compound	space group	system	functional	remark	isotropic hyperfine interaction with the oxygen-17 nucleus [MHz]	electron–nuclear dipolar coupling constant T for ¹⁷O (A∥ = A_iso + 2T) [MHz]	¹⁷O NQCC [MHz]	asymmetry parameter of the electric-field-gradient (EFG) tensor	N↑ − N↓ in the atom's Voronoi cell [electrons]	net s-electron spin within the atom's projector augmented-wave sphere [electrons]
monoclinic zirconium oxide	P2₁/c	pair made of a scandium-on-zirconium substitution and a nitrogen-on-oxygen substitution, charge -1, spin 1/2, on the O site with 4 Zr at a mean 2.21 Å, about C1 symmetry, nucleus: O with 3 Zr at 2.05 to 2.18 Å, 2.83 Å from the atom with the most spin	HSE06	this charge is never the stable one	-7.32	-4.78	-0.62	0.48	0.028	0.001